DFT results

Within r2SCAN+rVV10, B1 ThAs is found to have a 11 component of the elastic stiffness tensor in Voigt notation of 264 GPa, a 12 component of the elastic stiffness tensor in Voigt notation of 31.1 GPa and a 44 component of the elastic stiffness tensor in Voigt notation of 28.3 GPa.

monoclinic C6H16Cl6HfN2S2 [P2_1/c] was studied in r2SCAN+rVV10, where its heat of formation equals -0.55 eV/atom.

Within r2SCAN+rVV10, monoclinic Cs3Sc2CrTe6 [C2/m] is found to have a net magnetic moment μ of 0.25 μB/atom.

Within r2SCAN+rVV10, triclinic Fe(C3H6O)2(SCN)2 [P-1] is found to have an average Bader volume of N of 17.3 Å3, an average Bader volume of H of 6.2 Å3, an average Bader volume of Fe of 9.9 Å3, an average Bader volume of C of 9.6 Å3, an average Bader volume of O of 15.8 Å3 and an average Bader volume of S of 29.4 Å3.

orthorhombic Ca2GaSi3 [Fmmm] was studied in r²SCAN, where its bare plasma frequency ωpl equals 4.62 eV, its r.m.s. Fermi speed equals 6.38 ×10⁵ m/s, its ρ0λ product equals 15.6 ×10⁻¹⁶ Ω m², its minimum plasma energy ħω_p equals 3.11 eV, its maximum plasma energy ħω_p equals 5.23 eV and its ρλ product along the best axis equals 12.6 ×10⁻¹⁶ Ω m².

tetragonal Y4SiS3 [I4/mmm] was studied in r²SCAN, where its abs. cross section per particle volume (small sphere in water, 400–700 nm) equals 20 μm²/μm³ and its abs. cross section per particle volume (small sphere in water, 700–1350 nm) equals 19 μm²/μm³.

La3Pd3Ge [Imm2] was studied in r²SCAN, where its ε2^inter(3 eV) equals 10 and its ε2^inter(5 eV) equals 7.0.

Within r²SCAN, LaHfPt [P4/nmm] is found to have a 5d-projected local density of states at the Fermi level per eV per lanthanum atom of 0.82, a 4f-projected local density of states at the Fermi level per eV per lanthanum atom of 0.090, a 5d-projected local density of states at the Fermi level per eV per hafnium atom of 0.70 and a 5d-projected local density of states at the Fermi level per eV per platinum atom of 0.12.

monoclinic CsPaOBr4 [C2/m] was studied in r2SCAN+rVV10, where its minimum Pa–O interatomic distance equals 2.09 Å, its minimum Pa–Br interatomic distance equals 2.75 Å and its minimum Cs–Br interatomic distance equals 3.61 Å.

cubic ScHfMn4 [F-43m] was studied in r²SCAN, where its bulk modulus K equals 83 GPa.

Within r²SCAN, FrY2CuS4 [Cmcm] is found to have an electron effective mass me* along the a direction of 0.32 m_0, an electron effective mass along the b axis of 1.1 m_0 and an electron effective mass along c of 1.7 m_0.

Within r2SCAN+rVV10, monoclinic Ba2SrIn2Sb4 [C2/m] is found to have a reflectance at 450 nm of 42 %, a reflectance at 550 nm of 41 %, a reflectance at 633 nm of 39 % and a reflectance at 650 nm of 39 %.